Calculations on PdPt₅AlIn (Immm) with r2SCAN meta-GGA yield a formation energy of -0.6 eV per atom.